DFT results

compound, symmetry, case, theory, result, lab value
SiO2, I-42d, uniaxial [110] strain of +3%, r²SCAN+D3(BJ), lowest optical phonon at the zone centre (negative if imaginary) 135.8 cm⁻¹; mean electronic relative permittivity 2.150; long-wavelength refractive index (mean over directions) 1.466, "unstrained SiO2 (amorphous): electronic permittivity 2.1; unstrained SiO2 (quartz, P3121): refractive index 1.55 (rounded)"
Al2SSe2, Cc, -, r²SCAN+D3(BJ), volume 24 Å³/atom, -